DFT results

6H-CdI2 (P-3m1), sheet, 4 layers by PBEsol → electron affinity 4.14 eV
wolframite-type ScNbO4 by PBE → mean electronic relative permittivity 5.413, long-wavelength refractive index (mean over directions) 2.326
W2MoS6 (Cm, #8) by optB88-vdW → computed smallest direct gap 1.419 eV
CdZnSSe (R3m), (11-20) surface, 4.1 Å film by PBEsol → ionization potential 5.90 eV
Hf8N5 (P-4m2) by r2SCAN+rVV10 → density of states within about 0.4 eV of the Fermi level 0.432 states/eV per atom
NbWTe4 (Cm, #8), ultrathin sheet, number of layers: 2 by LDA → work function 5.20 eV
In3Al2As5 (R3m, #160), (11-20) surface plane, 6.3 Å thick by PBEsol → computed smallest direct gap 0.562 eV
Sc2InAlO6 (R3), Er substituting for Sc (site 2 of 2), 1 in 8 by HSEsol → computed gap between filled and empty levels 5.335 eV, net spin moment of the cell 3 μB, largest spin moment on one atom 2.958 μB
In2SeS, chlorine-on-selenium substitution (Cl_Se) in a sheet, 1 out of 9 by PBEsol (remark: doubtful) → work function 3.91 eV
In2Ga3As4Sb (R3m, #160) by LDA → computed band gap 0.00 eV
w-BN (P63mc, #186), (10-10) surface plane, 13.2 Å thick by HSE06@PBE → ionization potential 7.30 eV
antifluorite Li2S (Fm-3m, #225), (111) surface plane, 9.9 Å thick by LDA → electron affinity 1.33 eV
4H-SiC, (10-10) surface plane, film thickness: 10.7 Å, termination: H by LAK → ionization potential 5.26 eV
In2AlGaO6 (R3, #146) by r²SCAN → energy of mixing from InAlO3 and InGaO3 in the R32 structure -1.296 meV/atom
In3GaScAlN6 (Cm, #8) by HSE06 → computed band gap 2.08 eV
Ti4CN3 (Cmmm), neutral O interstitial, 32-atom cell by r²SCAN → largest shift of a host atom 0.311 Å
HfZr2Se6 (P-31m, #162) by rev-vdW-DF2 (remark: doubtful: it includes the strain energy of another functional's geometry) → formation energy -1.36 eV/atom
Mg3Zn2CdTe6 (P31m, #157) by PET-OMat-S (machine-learned potential) → transverse speed of sound in a polycrystal 1.808 km/s, elastic Debye temperature 187.7 K
SnGeSi3 (Cm, #8), antimony-on-tin substitution (Sb_Sn) (next to 4 Si), 1 out of 6 by PBEsol → substitution energy 0.63 eV
In4GaAlP6 (Cm, #8) by PBE → formation energy -0.31 eV/atom
WMoSe4 (C2/m, #12), bismuth-on-molybdenum substitution (Bi_Mo), 1 out of 4 by PBE (remark: doubtful) → net spin moment of the cell 0.000 μB, largest spin moment on one atom 0.000 μB
Fe2CoPd (Cmcm), (001) surface, 4.0 Å film by optB88-vdW → computed band gap 0.00 eV
SrSbP (P4/nmm, #129) by r²SCAN → lattice constant a 4.459 Å, lattice constant c 8.803 Å, density 4.560 g/cm³, mean distance to the nearest neighbour 2.655 Å, mean distance from P to its nearest neighbour 2.464 Å
InGa2N3 (P3m1, #156), zinc-on-gallium substitution (Zn_Ga) (site 3 of 4), 1 out of 12 by PET-OMat-S (machine-learned potential) → substitution energy 1.77 eV
Tl2BiSbSe4 (C2/m, #12), (010) surface plane, 4.2 Å thick by PBEsol → ionization potential 4.86 eV
fcc Co, (001) surface plane, 3.5 Å thick by revPBE → work function 3.98 eV [expt.: Co (fcc, Fm-3m): work function = 5 eV]
NbWO4, (100) film, about 10 Å thick ({110} on the underlying tetragonal axes) by PBEsol → work function 4.63 eV
Sc5AlN6 (C2/m, #12), (100) surface plane, 6.7 Å thick by PW91 → electron affinity 2.84 eV
SiGe5N8 (R-3m), neutral N vacancy (next to 4 Ge), 28-atom cell, from the pure elements by PET-OMat-S (machine-learned potential) → formation energy 1.93 eV
Si2GeSn (P3m1, #156), indium-on-silicon substitution (In_Si) (next to 1 Ge and 3 Sn), doped with 25% indium by PBEsol → density of states within about 0.4 eV of the Fermi level 0.185 states/eV per atom
NiCu6 (C2/m), (100) surface, 8.3 Å film by r²SCAN → density of states within about 0.2 eV of the Fermi level 0.403 states/eV per atom
TiTaNbC3 (P3m1), neutral Ta vacancy, 24-atom cell, from the pure elements by PBEsol → formation energy 6.03 eV